amorphous In-Zn-O with In:Zn = 5:1, O atom (bonded to 3 In and 1 Zn; 3.69 Å from the defect) at an O vacancy (charge +2; the missing O was bonded to 4 In; nearest metals In at 2.4 Å, In at 2.4 Å, In at 2.5 Å, In at 2.6 Å and Zn at 3.7 Å) / HSE06 on r²SCAN geometries (remark: such values missed their lab check; a learned potential made the glass) / ¹⁷O quadrupole coupling C_Q (eQV_zz/h) 3.50 MHz
amorphous In-Zn oxide (In:Zn = 1:2), O atom (bonded to 1 In and 3 Zn; 2.54 Å from the defect) at an O vacancy with one H 2.6 Å away (charge -1; as H on metal; the missing O was bonded to 2 In and 1 Zn; the metals nearest to the vacant site are Zn at 1.7 Å, In at 1.7 Å, In at 1.9 Å, In at 3.2 Å and Zn at 3.7 Å) / LAK on r²SCAN geometries (remark: such values missed their lab check; a learned potential made the glass; metals trap two of the electrons, and in HSE06 such forms are almost never as stable as charge +1) / ¹⁷O quadrupole coupling C_Q (eQV_zz/h) 1.20 MHz
glassy Ga₂O₃, O atom (bonded to 3 Ga; 2.66 Å from the defect) at interstitial H (charge -1; as a hydroxyl; nearest metals Ga at 2.4 Å, Ga at 2.5 Å, Ga at 2.6 Å, Ga at 2.6 Å and Ga at 2.9 Å) / LAK on r²SCAN geometries (remark: such values missed their lab check; a learned potential made the glass; metals trap two of the electrons; includes a lasting rearrangement of the glass) / ¹⁷O quadrupole coupling C_Q (eQV_zz/h) 5.73 MHz
amorphous In-Ga-Zn oxide (In:Ga:Zn = 2:1:3), O atom (bonded to 2 In and 2 Zn at 1.99 to 2.18 Å) (the higher in coupling of 2 such), defect-free, quenched sample 4 / LAK on r²SCAN geometries (remark: such values missed their lab check; a learned potential made the glass) / ¹⁷O quadrupole coupling C_Q (eQV_zz/h) 2.93 MHz